First-principles data

| compound | symmetry | case | theory | remark | result |
|---|---|---|---|---|---|
| amorphous 3:1:1 indium-gallium-zinc oxide | - | In atom (neighbours O at 2.06, 2.08, 2.16, 2.18 and 2.25 Å; nearest metal In at 3.09 Å; 2.36 Å from the defect) at an O vacancy (charge +1; the missing O was bonded to 2 In, 1 Ga and 1 Zn; nearest metals Ga at 1.9 Å, In at 2.4 Å, In at 2.5 Å, Zn at 2.5 Å and In at 3.6 Å) | LAK on r²SCAN geometries | a learned potential made the glass; it may ionize in a larger cell; this form is never the stable one in HSE06 | integrated s spin density within the atom's PAW sphere 0.008 electrons; p spin population ρp inside the atom's PAW sphere 0.004 electrons; d component of the site-projected spin magnetisation (PAW sphere) 0.004 electrons |
| otherwise H-covered Si0.5Ge0.5(001)-2×1, strained to the lattice of Si (−2.0%) | - | reaction Cl* + H* → HCl(g) (recombinative desorption) at neighbouring atoms of two dimers in one row (Si-Cl and Si-H), 2.36 nm² cell | rev-vdW-DF2//r²SCAN+rVV10 | not checked against measurements; one random arrangement of the alloy | ΔE_rxn (separated products) 3.15 eV; surface reaction energy excluding product desorption 2.87 eV; E_des (product) 0.28 eV |
| amorphous SiOₓ (x = 1.75) containing one interstitial Cu atom | - | charge 0, mean over cells | r²SCAN+rVV10 on r²SCAN geometries | not checked against measurements; the glass is a bond-switching model | migration barrier over 10 Å from the lowest-energy site 0.75 eV |
| PF3/IrAl(110), Al/Ir-terminated surface | - | 1.02 nm² cell | rev-vdW-DF2 | not checked against measurements; a forced packing, past saturation | average chemisorption or physisorption energy per adsorbate at 6.8 per nm², negative if bound -0.90 eV; average chemisorption or physisorption energy per adsorbate at 7.8 per nm², negative if bound -0.14 eV |
| gas-phase dissociative ionization e⁻ + HfCpH3 → HfCpH2 + H⁺ + 2 e⁻ | - | - | ωB97M-V//ωB97X-D3(BJ) | not checked against measurements | Eth (thermochemical, 0 K) 16.83 eV |
| low-density non-crystalline InGaZnO4 (mass density 5.53 g/cm³) | - | O atom (bonded to 3 In and 1 Zn; 3.54 Å from the defect) at interstitial H (charge -1; as a hydroxyl; nearest metals Zn at 2.4 Å, Zn at 2.5 Å, Zn at 2.6 Å, In at 3.3 Å and Ga at 3.4 Å) | LAK on r²SCAN geometries | such values missed their lab check; a learned potential made the glass; it may ionize in a larger cell; metals trap two of the electrons, and in HSE06 such forms are almost never as stable as charge +1; includes a lasting rearrangement of the glass | ¹⁷O quadrupole coupling constant (C_Q) 2.75 MHz |
| neutral Rh atom interacting with a neutral Ba atom in vacuum | - | lowest electronic state found, relative to the separate atoms | scalar-relativistic LDA | not checked against measurements | E_int at R = 1.4 Å 33.83 eV; E_int at R = 1.5 Å 18.43 eV; E_int at R = 1.6 Å 8.658 eV; E_int at R = 1.8 Å -1.237 eV; E_int at R = 2 Å -4.601 eV; E_int at R = 2.2 Å -5.249 eV |
| amorphous Si3N4 with surface densities of 4.3 NH2 and 4.3 NH per nm² | - | reaction N-H* + HfCl4 → N-HfCl3* + HCl at a full inhibitor layer of butanoic acid (bound by nPrCOOH + NH2* → C4H7O2* + NH3; 4.3 per nm²), 1.16 nm² cell | optB88-vdW//r²SCAN+rVV10 | not checked against measurements; from a constrained structure, not a true saddle; its edge-sharing tetrahedra may be unusually reactive; one patch of a glass that a learned potential made; the slab has a lower form; the true top may be higher | apparent barrier (transition state vs. separated reactants) 0.27 eV; ΔE‡ (from the adsorbed state) 1.43 eV; ΔETS, inhibited minus uninhibited surface, each at its best site 1.49 eV |
| gas-phase dissociative ionization e⁻ + Co(CO)2(NO)(NCMe) → Co(CO)2(NCMe)⁺ + NO + 2 e⁻ | - | NCMe: acetonitrile | r²SCAN-D4//ωB97X-D3(BJ) | not checked against measurements | Eth (thermochemical, 0 K) 8.70 eV |
| Ca2Pd3Sb4 | I4/mmm | r2SCAN structure | PBEsol | - | ⟨vF⟩ 5.61 ×10⁵ m/s |
| amorphous indium-zinc oxide (5:1 In:Zn) | - | In atom (neighbours O at 2.00, 2.06, 2.10, 2.18 and 2.33 Å; nearest metal In at 3.24 Å; 2.87 Å from the defect) at interstitial H (charge +1; as a hydroxyl; nearest metals In at 2.5 Å, In at 2.6 Å, In at 2.7 Å, In at 2.9 Å and In at 3.0 Å) | LAK on r²SCAN geometries | such values missed their lab check, which had only other elements; a learned potential made the glass | ¹¹⁵In quadrupolar coupling constant C_Q -223 MHz; asymmetry parameter of the nuclear quadrupole interaction 0.88 |
| Al8Mo3 | C2/m | off-center substitutional C at the Mo site, the 2a Mo site, cell with β = 101° | LAK + defect scattering theory | not checked against measurements; only the initial slope, as a whole at.% may add far less; another form has nearly the same energy; may not be converged with the cell's size | average residual resistivity per at.% over crystal directions, dilute limit 4730 μΩ cm per at.% |
| N_O substitutional defect in an Mo(110)/amorphous Al2O3/Mo(110) metal-insulator-metal stack | - | 4.9 Å from the electrode's outer plane at interface 1, in the amorphous Al2O3, at a site bonded to 3 Al, 8.9×10¹³ per cm² | HSE06 | one site in one model | ΔN_Bader of the electrode due to the defect (positive for electrons gained) -0.09; nearest-neighbor distance of the N atom, to Al 1.76 Å; Bader charge of the N atom -2.39 e |
| MoF6 + SiH2I2 → MoF5I + SiH2FI (gas-phase ligand exchange) | - | - | PW6B95-D3(BJ)//ωB97X-D3(BJ) | not checked against measurements | molar reaction enthalpy ΔrH at T = 298 K -24.2 kJ mol⁻¹ |
| reaction Ir(cod)Cp(g) → Ir(s) + 35/4 C(s) + 17/4 CH4(g) | - | cod: 1,5-cyclooctadiene | RPBE//rev-vdW-DF2 | this method missed its lab check, putting depositions too far uphill | electronic reaction energy ΔEr -4.98 eV; reaction free energy ΔG(T = 200 °C, pi = 1 bar for each gas) -7.28 eV; reaction free energy ΔG(T = 300 °C, pi = 1 bar for each gas) -7.71 eV; reaction free energy ΔG(T = 400 °C, pi = 1 bar for each gas) -8.12 eV |
| gaseous SiF3(OSiMe3)⁺ | - | doublet, cation of: trifluoro(trimethylsiloxy)silane | ωB97X-D3(BJ) | - | E_ZPE 3.372 eV |
| amorphous indium-zinc oxide (1:3 In:Zn) | - | O atom (bonded to 3 Zn; 2.97 Å from the defect) at an O vacancy holding one H (charge +1; as H on metal; the missing O was bonded to 4 Zn; nearest metals Zn at 1.7 Å, Zn at 2.0 Å, Zn at 2.4 Å, Zn at 2.6 Å and Zn at 3.4 Å) | HSE06 on r²SCAN geometries | such values missed their lab check; a learned potential made the glass; includes a lasting rearrangement of the glass | ¹⁷O quadrupole coupling constant (C_Q) -3.09 MHz |
| gas-phase DI process e⁻ + Mg(CF3)Cl → 2e⁻ + MgCl⁺ + CF3 | - | - | ωB97M-V//ωB97X-D3(BJ) | not checked against measurements | Eth (thermochemical, 0 K) 10.54 eV |
| Si-O bond breaking by H2O, with assistance from H3PO4, in the water-solvated Si(OH)F2-OSiH3 cluster model of SiO2 | - | 3 further explicit waters, etchant at 1 mol/L, associative path | PBE0-D3(BJ)/SMD//B3LYP-D4 | this method missed its lab check; the change with temperature is unreliable | log₁₀(k_TST/s⁻¹) per bond (80 °C, [etchant] = 1 M) 2.7; log₁₀(k_TST/s⁻¹) per bond (160 °C, [etchant] = 1 M) 2.5 |
| CH3 adsorbate on Al-terminated RuAl(100) bearing 16.7 O atoms nm⁻² | - | 1.07 nm² cell | rev-vdW-DF2 | the surface itself rearranges; the layer rearranges into a lower form than its reference; an adsorbed state may be short-lived; the layer has a lower arrangement that the search missed | q_Bader(ads) -0.74 e; ΔΦ_ads 0.00 eV; highest adsorbate normal-mode frequency (harmonic approximation) 3015 cm⁻¹ |
| amorphous In-Ga-Zn oxide (In:Ga:Zn = 2:1:2) | - | Ga atom (with a share of the trapped electrons; neighbours O at 1.86, 1.89 and 1.94 Å; nearest metal In at 2.69 Å; 1.48 Å from the defect) at an O vacancy holding one H (charge -1; as H on metal; the missing O was bonded to 1 In, 1 Ga and 2 Zn; nearest metals Ga at 1.5 Å, In at 1.9 Å, Zn at 2.2 Å, In at 3.0 Å and In at 3.6 Å) | r2SCAN | such values missed their lab check; a learned potential made the glass; metals trap two of the electrons, and in HSE06 such forms are almost never as stable as charge +1; the sign means little, as η is near 1 | C_Q (e²qQ/h) of ⁷¹Ga -15.3 MHz; asymmetry parameter of the nuclear quadrupole interaction 0.91 |
| (100) slab in vacuum with 4 cation layers cleaved from bulk θ-Al2O3 (space group C2/m) | - | indexed on a 11.8 × 2.9 × 5.6 Å cell, bare | r²SCAN+rVV10 | not checked against measurements | σ_surf along the 2.90 Å cell vector (tension-positive convention) 4.03 N/m; surface stress ⊥ 2.90 Å cell edge (+ tensile, − compressive) 2.02 N/m; shear surface stress abs(f12) (axis 1 along the 2.90 Å lattice vector) 0.00 N/m |
| clean Si(001)-2×1 | - | reaction SiH2I2(g) → SiH2I* + I* (dissociative adsorption; the two halves go to neighbouring atoms of two dimers in one row) at whichever two nearby dimer atoms give the lowest path (bare Si and bare Si), 2.36 nm² cell | r²SCAN+rVV10 | a state with two lone dangling bonds may have a lower, spin-polarized form | zero-point energy correction to the reaction energy from the separated reactants to the product 0.02 eV |
| wurtzite Al0.75Sc0.25N with La on 16.7% of the cation sites | - | (0001) film at +1% biaxial strain, one quasi-random Al28Sc12La8N48 cell, uniform polarization reversal through the layered hexagonal structure | r²SCAN+rVV10 | not checked against measurements | ΔEsw (switching barrier) 263.5 meV per formula unit; relative energy of the reversed state (initial state = 0, dopants not redistributed) -6.6 meV per formula unit; spontaneous polarization Ps (half the switched charge along c) 98.7 μC cm⁻² |
| gaseous ZrMeCl2 | - | name: dichloro(methyl)zirconium | PBE0-D3(BJ)//ωB97X-D3(BJ) | not checked against measurements; a ground state's spin is unsure | adiabatic electron affinity (AEA) 0.99 eV; vertical detachment energy of the anion 1.07 eV |
| substitutional W on Si sites at the Σ11 (113)[1-10] STGB in fluorite CoSi2 | - | 1.07 solute atoms per nm² | r2SCAN | - | shortest W-Co contact 2.33 Å; shortest W-Si contact 2.58 Å; dilation normal to the GB plane relative to the clean GB 0.02 Å |
| Ir2Si | Pnma | - | RPBE//rev-vdW-DF2 | - | ΔfH at T = 298 K within the harmonic approximation -0.455 eV/atom |
| wurtzite AlN with an aluminum vacancy at a 180° domain wall on the (10-10) plane | - | the zigzag inversion boundary IDB*, charge -3, one defect per 185 Å² of wall, wall moving held flat | r²SCAN on r²SCAN+rVV10 geometries | not checked against measurements; uncorrected for its images' field, which can attract the wall | domain-wall step barrier through the defect, easier direction 4.085 eV; Eb (wall step through the defect, harder direction) 5.124 eV; maximum cumulative energy rise as the domain wall passes the defect, easier direction 6.711 eV; overall migration barrier of the domain wall past the defect in the harder direction 6.718 eV |
| wurtzite-structure Al0.75Sc0.25N with 8.33% of its cation sites occupied by Ga | - | (0001) film at +3% biaxial strain, one quasi-random Al32Sc12Ga4N48 cell, uniform polarization reversal through the layered hexagonal structure | HSE06 on r²SCAN+rVV10 geometries | not checked against measurements | ΔEsw (switching barrier) 127.8 meV per formula unit |
| ruthenium | P63/mmc | vacancy-mediated jump of one Ir solute atom into an adjacent vacant Ru site, 2.64 Å jump with fractional vector 0.33, 0.67, 0.5 | RPBE | not checked against measurements | saddle-point energy relative to the initial state 2.46 eV |
| the gas-phase dissociative ionization e⁻ + PtOBr2 → PtOBr + Br⁺ + 2 e⁻ | - | - | PBE0-D3(BJ)//ωB97X-D3(BJ) | not checked against measurements; includes a large, rough spin-orbit shift; a ground state's spin is unsure | Eth (thermochemical, 0 K) 13.62 eV |
| ZrCl4 adsorption complex on hydroxylated wz-ZnO(10-10) (3.0 terminal OH/nm², 3.0 bridging OH/nm², 3.0 H2O/nm²) | - | coverage 0.75 per nm², intact | rev-vdW-DF2//r²SCAN+rVV10 | not checked against measurements; a bond of the surface opens | E_ads (negative for stable adsorption) -1.84 eV |